Simulation summary

With r²SCAN+D3(BJ), we obtain for the (11-20) surface of Mg3N2 (space group R-3c) (10.8 Å film) an electron affinity of 2.1 eV. With HSE12s, we obtain for the (010) surface of Y3Co2Sn3 (space group C2/m) (8.6 Å film) (remark: doubtful: it includes the strain energy of another functional's geometry) a surface energy of 1.6 J/m². Calculations on substitutional Mg on the Ni site (Mg_Ni) in In1 Ni2 O4 (space group #141) (1/8 substitution) with PBEsol yield a substitution energy of -4.3 eV. With HISS, we obtain for Ca1 Ga1 Ni2 (space group #194) a density of states within about 0.2 eV of the Fermi level of 0.431 states/eV per atom. With PBEsol, we obtain for Ir4 Mn1 (space group #87) (remark: not the ground state) a formation energy of -0.1 eV per atom. Calculations on Al1 N5 Sc2 Y2 (space group #12) with PBEsol yield a calculated smallest direct gap of 0.994 eV. With r²SCAN+SOC, we obtain for Sb1 Y2(001) (space group #129) (film 8.4 angstroms in thickness) a work function of 2.4 eV. With r²SCAN, we obtain for substitutional Fe on the Si site (Fe_Si) in Ag2 Be1 Si1 Te4 (space group #82) (1/4 substitution) a lattice constant a of 6.221 Å, a lattice constant c of 11.60 Å, a mean distance from the doped site to its 4 nearest neighbours of 2.569 Å and a change in volume per atom of -0.082 %. Calculations on Ba4CaAg (space group P4/mmm) with PBEsol yield a volume of 46 Å³ per atom. With r²SCAN+rVV10, we obtain for Mn1 Nb2 S6 (space group #12) (remark: not the ground state) a volume of 19 Å³ per atom. Calculations on substitutional Cu on the Cr site (Cu_Cr) in Cr1 Mn4 W1 (space group #216) (1/4 substitution) with SOGGA11 yield a density of states within about 0.4 eV of the Fermi level of 1.468 states/eV per atom, a spin polarisation near the Fermi level of -1.62 %, a net spin moment of the cell of 0.984 μB and a largest spin moment on one atom of 0.553 μB. With HSE06, we obtain for the (11-20) surface of HfTaNb2C4 (space group R3m) (4.8 Å film) (remark: doubtful: it includes the strain energy of another functional's geometry) a surface energy of 3.7 J/m². With LDA, we obtain for Sn2Pt2SSe7 (space group Cm) a calculated smallest direct gap of 0.562 eV. Calculations on Hf3ZrO2 (space group C2/m) with PBEsol yield a formation energy of -1.8 eV per atom. Calculations on ordered Cd₀.₃₇₅Zn₀.₆₂₅Te (space group #25) with TASK yield a calculated widest gap near the Fermi level of 2.196 eV and a calculated gap between filled and empty levels of 2.196 eV. Calculations on a sheet of ZrSnSe4 (space group Pmn21) (2 layers) with r²SCAN+D3(BJ) yield a cleavage energy of 0.3 J/m².